First-principles data

* Ta2Mn3Fe in Cmcm, No. 63: DFT-r2SCAN density 11.88 g/cm3, cohesive energy per atom 5.12 eV/atom, density of states at the Fermi energy 0.73 per eV per atom
* Ti2MoCr in P2_1/m, No. 11: DFT-r2SCAN density 6.47 g/cm3, signed distance to the hull of all other phases (positive above) 55 meV atom⁻¹, cohesive energy per atom 4.63 eV/atom, density of states at the Fermi energy 0.77 per eV per atom
* Ba2La2NiAs4 in Ibam, No. 72: DFT-r2SCAN density 5.67 g/cm3, signed distance to the hull of all other phases (positive above) 150 meV atom⁻¹, cohesive energy per atom 4.38 eV/atom, density of states at the Fermi energy 0.45 per eV per atom
* Sr2Ca3O5 in C2/m, No. 12: DFT-r2SCAN density 4.13 g/cm3, signed distance to the hull of all other phases (positive above) 27 meV atom⁻¹, cohesive energy per atom 5.50 eV/atom